Simulation summary

* clean Cu(111), trichloro(cyclopentadienyl)hafnium adsorbed on a full inhibitor layer of aniline (bound by aniline → C6H6N* + ½ H2; 5.4 per nm²), less one molecule per cell,, surface cell area 1.48 nm²: r2SCAN+rVV10 (remark: not checked against measurements) molecular adsorption energy (negative if bound) -0.55 eV
* clean Mo(110), MoCl5 adsorbed on a full inhibitor layer of C6H6 (bound by C6H6 → C6H5* + ½ H2; 2.6 per nm²), less one molecule per cell,, surface cell area 1.54 nm²: rev-vdW-DF2//r2SCAN+rVV10 (remark: not checked against measurements; its electronic state is in doubt) molecular adsorption energy (negative if bound) -6.01 eV
* amorphous HfO2 surface bearing 6.7 OH groups per nm², (cyclopentadienyl)tris(dimethylamido)hafnium adsorbed on a full inhibitor layer of butyl(dimethylamino)dimethylsilane (bound by SiMe2(nBu)(NMe2) + H* → SiC6H15* + C2H7N; 2.5 per nm²), less one molecule per cell,, surface cell area 1.19 nm²: ωB97M-V//r2SCAN+rVV10 (remark: not checked against measurements; one patch of a glass that a learned potential made) molecular adsorption energy (negative if bound) -1.10 eV
* amorphous Al2O3 surface bearing 7.2 OH groups per nm², MoCl5 adsorbed on a full inhibitor layer of dichlorodimethylsilane (bound by SiMe2Cl2 + H* → SiC2H6Cl* + HCl; 3.6 per nm²), less one molecule per cell,, surface cell area 1.11 nm²: HSE06-D3(BJ)//r2SCAN+rVV10 (remark: not checked against measurements; one patch of a glass that a learned potential made; the slab has a lower form) molecular adsorption energy (negative if bound) -0.86 eV
* hydroxylated ZrO2(-111) in the monoclinic phase, with 4.5 bridging OH/nm², MoO2Cl2 adsorbed on a full inhibitor layer of butanethiol (bound by BuSH + OH* → C4H9S* + H2O; 3.0 per nm²), less one molecule per cell,, surface cell area 1.33 nm²: rev-vdW-DF2//r2SCAN+rVV10 (remark: not checked against measurements) molecular adsorption energy (negative if bound) -1.99 eV
* clean Ru(0001), isopropoxodimethylaluminium adsorbed on a full inhibitor layer of bis(dimethylamino)dimethylsilane (bound by SiMe2(NMe2)2 → SiC6H17N2* + ½ H2; 1.9 per nm²), surface cell area 1.57 nm²: optB88-vdW//r2SCAN+rVV10 (remark: not checked against measurements) molecular adsorption energy (negative if bound) -1.27 eV
* SiOCH, modeled as methylated amorphous SiO2 with 2.8 Si-CH3 and 1.4 OH per nm², RuO4 adsorbed on a full inhibitor layer of butylphosphonic acid (bound by BuPO3H2 + OH* → PC4H10O3* + H2O; 0.7 per nm²), surface cell area 1.45 nm²: ωB97M-V//r2SCAN+rVV10 (remark: not checked against measurements; one patch of a glass that a learned potential made; the slab may have a lower form) molecular adsorption energy (negative if bound) -0.40 eV
* β-Si3N4(0001) surface with OH and NH densities of 6.0 and 6.0 nm⁻², respectively, dichlorobis(cyclopentadienyl)hafnium adsorbed, surface cell area 1.50 nm²: optB88-vdW//r2SCAN+rVV10 (remark: not checked against measurements; the slab has a lower form) molecular adsorption energy (negative if bound) -0.89 eV
* TiN(100) (clean surface), trichloro(cyclopentadienyl)hafnium adsorbed, surface cell area 1.16 nm²: RPBE//r2SCAN+rVV10 (remark: not checked against measurements) molecular adsorption energy (negative if bound) -0.16 eV
* germanium (100) surface, 2×1 dimer reconstruction, with one hydrogen atom on each dimer atom, butanethiol adsorbed, surface cell area 1.28 nm²: ωB97M-V//r2SCAN+rVV10 (remark: not checked against measurements) molecular adsorption energy (negative if bound) -0.49 eV
* (2×1)-reconstructed Si0.5Ge0.5(100) with each dimer atom capped by one H, SiH4 adsorbed, surface cell area 1.22 nm²: HSE06-D3(BJ)//r2SCAN+rVV10 (remark: not checked against measurements; one random arrangement of the alloy) molecular adsorption energy (negative if bound) -0.31 eV
* amorphous TiO2 surface bearing 4.1 OH groups per nm², bis(ethylcyclopentadienyl)ruthenium adsorbed on a full inhibitor layer of 3-hexyne (bound by hexyne + H* → C6H11*; 2.7 per nm²), surface cell area 1.46 nm²: HSE06-D3(BJ)//r2SCAN+rVV10 (remark: not checked against measurements; one patch of a glass that a learned potential made) molecular adsorption energy (negative if bound) -0.70 eV
* native cobalt oxide, modelled as wurtzite CoO(0001) with 5.7 bridging OH/nm², MoCl5 adsorbed, surface cell area 1.40 nm²: HSE06-D3(BJ)//r2SCAN+rVV10 (remark: not checked against measurements; includes a rearrangement of the surface) molecular adsorption energy (negative if bound) -4.67 eV
* clean W(110), bis(cyclopentadienyl)dihydridomolybdenum adsorbed on a full inhibitor layer of (dimethylamino)trimethylsilane (bound by SiMe3(NMe2) → SiC5H14N* + ½ H2; 2.0 per nm²), surface cell area 1.48 nm²: r2SCAN+rVV10 (remark: not checked against measurements) molecular adsorption energy (negative if bound) -0.62 eV
* Si(100)-(2×1), with one H on each dimer atom, carrying the product of MoO2Br2 → MoOBr2(H)* + O* (with what it took from the surface in brackets), H2 adsorbed, 1.18 nm² cell: rev-vdW-DF2//r2SCAN+rVV10 (remark: not checked against measurements) molecular adsorption energy (negative if bound) -0.06 eV